{"formula": "interstitial hydrogen near the interface between amorphous La2O3 and the underlying amorphous HfO2", "case": "0.7 Å into the amorphous La2O3 from interface 1, bonded to 1 O at charge +1, bonded to 1 Hf + 2 La at charge -1", "xc": "hybrid DFT (HSE06)", "remark": "one site in one model; shallow levels aren't counted; its depth differs with its charge", "stable charge with the Fermi level at the VBM of amorphous La2O3 [e]": 1, "stable charge with the Fermi level at the CBM of amorphous La2O3 [e]": -1}
{"formula": "atomic S on the Ni-terminated δ-Ni2Si(100) surface", "case": "axes b < a < c, 1.9 S atoms/nm², most stable site", "xc": "BEEF-vdW on rescaled rev-vdW-DF2 geometries", "remark": "the same calculation in rev-vdW-DF2 missed its lab check on pure metals; the clean slab may be magnetic", "adsorption energy (S taken from gaseous H2S minus H2, negative if exothermic) [eV]": -1.36}
{"formula": "oxidation by aqueous H2O2 of the Si–Si bond in silicon modeled as a Si(SiH3)F2–SiH3 cluster", "case": "1 further explicit water, etchant at 1 mol/L, multistep oxidation", "xc": "DLPNO-CCSD(T)/CBS//B3LYP-D4 plus ωB97M-V/SMD solvation", "remark": "this method missed its lab check; a structure keeps a stray imaginary mode", "Gibbs energy of the third transition state relative to the separated reactants (Si-O forms, Si-Si breaks, O-O breaks and H transfer, 25 °C) [kJ/mol]": 86.5}
{"formula": "stack of α-In2Se3 (fourfold side up), α-In2Se3 (fourfold side down) and α-In2Se3 (fourfold side down) (bottom to top) in AcBbA CaAbC BcCaB stacking", "case": "sites lettered from the bottom, anions in capitals", "xc": "optB86b-vdW", "remark": "not checked against measurements; rough, as the gap is nearly or fully closed", "valence band maximum relative to the vacuum above [eV]": -6.442, "conduction band minimum relative to the vacuum above [eV]": -6.519}